Simulation summary

We ran r2SCAN ΔSCF on r2SCAN+rVV10 geometries on a surface Hf atom (bonded to 6 O, and to N of the adsorbate; 3.0 Å below the adsorbate-free surface's top heavy atom) beside the adsorbed product of the step O-Hf(NMe2)3* + H2O → O-Hf(NMe2)2(OH)* + HNMe2 (earlier: Hf(NMe2)4 binds at O-H and loses NMe2 as HNMe2) on amorphous HfO2 with a surface OH density of 6.7 nm⁻² (coverage 0.84 per nm²) (remark: its lab check passed, but had no case like this; one small patch, and a learned potential made the glass; its calibration, in a metal, may not carry over; the product may have lower forms; less sure for a transition metal in a compound) and found that its core-level Hf 4f7/2 binding energy (from the vacuum level of the adsorbate-free surface, calibrated to one measured line) is 20.99 eV.
We ran HSE on La_Ti in an amorphous-HfO2 stack between TiN(001) electrodes carrying 5.2×10¹⁴ additional O per cm² (1.2 Å from the electrode's outer plane at interface 1, at a site bonded to 5 N + 1 O, 8.6×10¹³ per cm²) (remark: one site in one model; includes a wider rearrangement of the stack; only its sign was checked against measurements) and found that its shift of the electron barrier (positive if the effective work function rises) is 0.14 eV.
We ran HSE06 ΔSCF on r2SCAN+rVV10 geometries on a surface Ga atom (bonded to 3 As, and to N of the adsorbate; 0.1 Å below the adsorbate-free surface's top heavy atom; one of 2 alike) beside the adsorbed product of the step Ti(NMe2)4 → Ti(NMe2)3* + NMe2* on bare GaAs(110) (coverage 0.74 per nm²) (remark: its lab check passed, but had no case like this; the product may have lower forms) and found that its core-level Ga 2p3/2 binding-energy shift (relative to the substrate's own line) is -0.20 eV.
When a C atom (in C4H10AlO3; bonded to 2 H, O and C) of the adsorbed product of the step O-AlEt2* + O3 → O-AlEt(OOOEt)* (earlier: AlEt3 monomer binds at O-H and loses Et as C2H6) on α-cristobalite SiO2 (101) with silanol number αOH = 4.9 nm⁻² (single silanols) (coverage 0.61 per nm²) is calculated with r2SCAN+rVV10 (remark: the product may have lower forms), the bond length C-H is 1.09 Å, the bond length C-O is 1.43 Å, the bond length C-C is 1.51 Å and the height above the adsorbate-free surface's top heavy atom is 1.1 Å.
We ran r2SCAN+rVV10 on the band of the twist of NH2 bonded to Hf and Si (mixed with the rock of NH2 bonded to Hf and Si; the lower in wavenumber of 2 such; one mode per cell) at the reacting site after the step N-H* + N-HfCl3* → (N)2HfCl2* + HCl (earlier: HfCl4 binds at N-H and loses Cl as HCl) on β-Si3N4(0001) covered with NH2 (6.0 nm⁻²) and NH (6.0 nm⁻²) (1.5 nm² cell) (remark: such values missed their lab check in r2SCAN+rVV10; the product may have lower forms) and found that its harmonic wavenumber is 861 cm-1 and its harmonic wavenumber with D in place of H is 700 cm-1.
When Ir on Si's site in 4H-SiC [P63mc] (4H polytype, charge -2, spin 3/2, on the hexagonal site of Si, about C3v symmetry, nucleus: Si with 4 C at 1.83 to 1.90 Å, 3.09 Å from the atom with the most spin, mean of 3 alike) is calculated with PBEsol on HSE06 geometries (remark: the isotropic part lacks core polarization), the isotropic ²⁹Si hyperfine coupling a is -9.31 MHz and the axial ²⁹Si hyperfine coupling b (A∥ = a + 2b) is -0.36 MHz.
We ran r2SCAN + transition-state theory with a kT/h prefactor on oxygen vacancy near the interface of silicon (001) with HfSiO4 (7.1 Å into the amorphous HfSiO4 from interface 1, the upper (001) face of Si against HfSiO4, total charge +1, reaction: H in the O vacancy → the vacancy + H on a nearby anion) (remark: one path at one site in one model; the products have a lower arrangement; not checked against measurements) and found that its log10 of the zero-point-corrected reverse rate per second (at 125 °C) is 10.6 and its log10 of the zero-point-corrected reverse rate per second (at 400 °C) is 11.8.
When the 12 non-hydroxyl O atoms (those within 4 Å of the defect) at interstitial H (charge +1; as a hydroxyl; nearest metals In at 2.7 Å, Zn at 2.7 Å, Zn at 2.8 Å, In at 2.8 Å and In at 2.9 Å) in amorphous InGaZnO_x (In/Ga/Zn molar ratio 4/1/1) is calculated with r²SCAN (remark: not checked against measurements; a learned potential made the glass; without the cell's charged background, about 0.2 eV higher per unit of positive charge), the mean initial-state O 1s binding-energy shift (relative to the same atoms without the defect) is 0.15 eV.
We ran r2SCAN molecular dynamics on one impact of a neutral 50 eV Ar atom on Si(100)-2×1 fully covered by H-Si-Si-H dimers (incident along the normal, on a line that passes 0.35 Å from H 1.4 Å above the top and 0.28 Å from Si at the top, slab at 0 K, depths below the host's highest atom, negative above it) (remark: one trajectory, not a mean) and found that its kinetic energy of the projectile (at 0.8 fs) is 50.00 eV, its kinetic energy of the projectile (at 5 fs) is 49.85 eV, its kinetic energy of the projectile (at 9.2 fs) is 48.75 eV, its kinetic energy of the projectile (at 13.5 fs) is 44.18 eV, its kinetic energy of the projectile (at 18 fs) is 37.89 eV and its kinetic energy of the projectile (at 23.1 fs) is 20.24 eV.
We ran r2SCAN ΔSCF on r2SCAN+rVV10 geometries on a surface Pt atom (bonded to H and 9 Pt; 0.1 Å above the adsorbate-free surface's top heavy atom; one of 3 alike) beside the adsorbed product of the step N2H4 → NHNH2* + H* (N2H4 dissociates at a bond to H) on bare (111)-oriented platinum surface (coverage 0.94 per nm²) (remark: the program warned about the relaxation's electronic state; the product may have lower forms) and found that its core-level Pt 4f7/2 binding energy (from the Fermi level, calibrated to one measured line) is 70.88 eV, its core-level Pt 4f7/2 binding-energy shift (relative to the substrate's own line) is -0.18 eV, its initial-state part of the Pt 4f7/2 shift (relative to the substrate's own line) is -0.36 eV and its final-state (screening) part of the Pt 4f7/2 shift (relative to the substrate's own line) is 0.18 eV.
When the [1-10]-axis Σ11 (113) symmetric tilt CSL boundary with copper solute atoms in body-centred cubic molybdenum (substituting for Mo, 1.01 solute atoms per nm²) is calculated with LAK + Landauer transport (remark: the same calculation in r2SCAN missed its lab check on pure metals' clean boundaries; may not be converged), the specific resistance added to the clean boundary's is 0.039 fΩ m², the specific resistance is 0.949 fΩ m², the mean electron reflection probability is 52.7 % and the Landauer conductance per area is 0.5557 ×10¹⁵ S/m².
When Li_Cu substitutional defect in amorphous Cu50Zr50 (mean over sites) is calculated with RPBE on r2SCAN geometries (remark: not checked against measurements; a learned potential made the glass), the substitution energy (against bulk Li and bulk Cu) is 0.96 eV.
We ran harmonic transition-state theory on optB88-vdW//rev-vdW-DF2 on the reaction CH4* → CH3* + H* on Si-terminated C54-TiSi2(111) precovered with 10.3 CH3 per nm² (1.36 nm² cell) (remark: the same calculation in rev-vdW-DF2 missed its lab check on clean surfaces' barriers; the layer has a lower arrangement that the search missed; the barrier may be too high, as the path starts above the reactants' lowest state; the surface itself rearranges; counts from the reactant's rearranged layer; the top may be too high, as its layer is in a higher form than the reactant's; may include a further rebuilding of the surface) and found that its log10 of the reaction probability per collision from the gas (300 °C, if the layer doesn't block it) is -27.9.
When gaseous SnBr (name: tin monobromide) is calculated with binary-encounter-Bethe (BEB) theory on G0W0 levels//ωB97X-D3(BJ) (remark: not checked against measurements), the total electron-impact ionization cross section at 50 eV is 9.69 Å², the total electron-impact ionization cross section at 70 eV is 9.32 Å², the total electron-impact ionization cross section at 100 eV is 8.36 Å², the total electron-impact ionization cross section at 200 eV is 5.93 Å², the total electron-impact ionization cross section at 500 eV is 3.19 Å² and the total electron-impact ionization cross section at 1000 eV is 1.87 Å².
We ran HSE on the lithium-zinc pair (Li(Zn)–Zn(Ga)) in IGZO [P2/m, no. 10] (Ga and Zn ordered in rows, charge +1, spin 3/2, about C1 symmetry, nucleus: Zn with 4 O at 1.94 to 1.98 Å, 6.26 Å from the atom with the most spin) and found that its quadrupole coupling eQVzz/h of ⁶⁷Zn is -6.42 MHz, its field-gradient asymmetry η is 0.80, its net spin on the atom (in its Voronoi cell) is 0.015 electrons, its net s spin on the atom (in its PAW sphere) is -0.007 electrons, its net p spin on the atom (in its PAW sphere) is -0.007 electrons and its net d spin on the atom (in its PAW sphere) is 0.030 electrons.
When Se on O's site in beta-Ga2O3 [C2/m] (charge +2, on the O site with 3 Ga at 1.84 to 1.94 Å) is calculated with r²SCAN (remark: such values missed their lab check, which had only other elements), the initial-state Ga 2p binding-energy shift from the perfect crystal (one atom 4.4 Å from the defect's centre) is 1.06 eV.
We ran G0W0@ωB97X-D3(BJ)//ωB97X-D3(BJ) on gaseous BiF5 (name: bismuth pentafluoride) and found that its binding energy of occupied level 1 (counted from the highest, with levels of like energy grouped) is 15.5 eV.
We ran HSE on the silicon-silicon pair (Si(Hf)–Si(Hf)) in ordered Hf0.5Zr0.5O2 [Pc, no. 7] (polar orthorhombic phase, Hf and Zr in alternate (001) planes, charge +1, spin 1/2, about C1 symmetry, nucleus: O with 1 Si at 1.65 Å and 2 Zr at 2.18 to 2.34 Å, 2.56 Å from the atom with the most spin) (remark: a lower, rearranged state exists) and found that its principal ¹⁷O hyperfine value (smallest in size) is -5.46 MHz, its principal ¹⁷O hyperfine value (middle in size) is -5.74 MHz, its principal ¹⁷O hyperfine value (largest in size) is -33.5 MHz and its core-polarization part of the isotropic ¹⁷O hyperfine coupling is 7.48 MHz.
We ran RPBE//rev-vdW-DF2 on CH2C(O)CHCCCH* → CH2C(O)CHCC* + CH* on Rh(100) and found that its activation barrier from the adsorbed reactant is 0.96 eV.
We ran HSE06-D3//r2SCAN+rVV10 on acetylacetone (enol) adsorbed on bare monoclinic ZrO2(001) (coverage 0.93 per nm², intact) (remark: the surface is metastable, as it has a lower form; at best metastable, as a reacted form is lower in r2SCAN+rVV10; a bond of the surface opens) and found that its adsorption energy (negative if bound) is -2.95 eV.
When an O atom (bonded to 2 In and 2 Zn; 2.96 Å from the defect) at an O vacancy holding one H (charge -1; as H on metal; the missing O was bonded to 2 In and 2 Zn; nearest metals Zn at 1.9 Å, In at 2.1 Å, In at 2.3 Å, Zn at 2.7 Å and Zn at 3.2 Å) in amorphous In-Zn mixed oxide with a molar In-to-Zn ratio of 1:2 is calculated with HSE06 on r2SCAN geometries (remark: such values missed their lab check; a learned potential made the glass; it may ionize in a larger cell; metals trap two of the electrons, and in HSE06 such forms are almost never as stable as charge +1), the quadrupole coupling C_Q of ¹⁷O is 1.72 MHz.
We ran transition-state theory with Eckart tunneling on ωB97M-V//ωB97X-D3(BJ) on gas-phase ligand exchange between ReF6 and Al(C2H5)3 to form Re(C2H5)F5 and Al(C2H5)2F (remark: not checked against measurements; strong spin-orbit coupling is left out) and found that its log10 of the reaction probability per collision (100 °C, high-pressure limit) is -8.6, its log10 of the reaction probability per collision (200 °C, high-pressure limit) is -8.2, its log10 of the reaction probability per collision (300 °C, high-pressure limit) is -7.8 and its log10 of the reaction probability per collision (400 °C, high-pressure limit) is -7.6.
When a vacancy of O next to a vacancy of O in theta-Al2O3 [C2/m] (charge -1, spin 1/2, on the O site with 3 Al at a mean 1.83 Å and the O site with 3 Al at a mean 1.79 Å, about C1 symmetry, nucleus: Al with 3 O at 1.80 to 1.91 Å, 2.97 Å from the atom with the most spin) is calculated with PBEsol on HSE06 geometries (remark: the isotropic part lacks core polarization), the isotropic ²⁷Al hyperfine coupling a is 135 MHz and the axial ²⁷Al hyperfine coupling b (A∥ = a + 2b) is 7.84 MHz.
When the reaction Si-O + HCl → Si-Cl + H-O of one molecule with one Si-O bond in MgSiO3 in non-crystalline form (at one 1.73 Å bond picked as typical, with the attacked Si bonded to 4 O, and the leaving O to 2 Si and 1 Mg at angles of 120° and 132° to the bond) is calculated with r2SCAN+rVV10 (remark: this method missed its lab check on reaction energies; a learned potential made the glass; other bonds change too; the search is unsure in glasses with a metal; the molecule falls apart with no barrier), the free energy of reaction (each gas at 1 bar, 25 °C) is 1.42 eV, the free energy of reaction (each gas at 1 bar, 400 °C) is 2.02 eV and the free energy of reaction (each gas at 1 bar, 900 °C) is 2.79 eV.